Simulation summary

| crystal | symmetry | system | functional | remark | isotropic ²⁷Al hyperfine coupling a [MHz] | axial ²⁷Al hyperfine coupling b (A∥ = a + 2b) [MHz] |
|---|---|---|---|---|---|---|
| AlN | - | pair made of C on the N site and Mg on the Al site, charge +1, spin 1/2, about C1 symmetry, nucleus: Al with 3 N at 1.85 to 1.90 Å and 1 C at 2.25 Å, 2.25 Å from the atom with the most spin | r2SCAN on HSE06 geometries | this charge is never the stable one; the isotropic part lacks core polarization | 27.6 | 6.28 |
| α-Al2O3 | R-3c, No. 167 | Mo on the Al site, charge +1, spin 1, about C1 symmetry, nucleus: Al with 6 O at 1.85 to 1.98 Å, 3.55 Å from the atom with the most spin, mean of 2 alike | DD-PBE0 on HSE06 geometries | the isotropic part lacks core polarization | 4.86 | 0.71 |